Within MACE-MPA-0 (machine-learned potential), rhombohedral CdInSbS (#160) (remark: without LO-TO splitting) is found to have a highest Γ-point phonon frequency of 255 cm-1. Within PET-OMat-S (machine-learned potential), monoclinic MgRh6Ni intermetallic (#12) (remark: without LO-TO splitting) is found to have a highest Γ-point phonon frequency of 322 cm-1. Within MACE-MPA-0 (machine-learned potential), tetragonal TaCoAg2Al4 intermetallic (#123) (remark: without LO-TO splitting) is found to have a highest Γ-point phonon frequency of 308 cm-1. tetragonal LaFeGa5 intermetallic (#123) was studied in DFT (PBEsol) (remark: not the ground state; doubtful; without LO-TO splitting), where its highest Γ-point phonon frequency equals 244 cm-1. orthorhombic Sr4AuAg3 intermetallic (#25) was studied in DFT (PBEsol) (remark: doubtful: it relaxed to a cell whose proportions differ from the given one's by over 8%; without LO-TO splitting), where its highest Γ-point phonon frequency equals 128 cm-1. In4Ga2Sb3As3 (P-4m2) was studied in PET-MAD-S 1.6 (machine-learned potential) (remark: without LO-TO splitting), where its highest Γ-point phonon frequency equals 242 cm-1. Within PET-OMat-S (machine-learned potential), Ni4CuAgIn6 (P2/m) (remark: without LO-TO splitting) is found to have a highest Γ-point phonon frequency of 244 cm-1. Within PET-OMat-S (machine-learned potential), rhombohedral hafnium zirconium aluminum nitride HfZrAl2N4 (#160) (remark: without LO-TO splitting) is found to have a highest Γ-point phonon frequency of 714 cm-1.